Formula & Symmetry & Functional & Remark & Energy of mixing from Ga2Al2As3Sb and Ga2In2As3Sb in the Cmm2 structure [meV/atom] \\
\hline
Al1 As3 Ga2 In1 Sb1 & Cm & HSE & doubtful: it includes the strain energy of another functional's geometry & 4.332 \\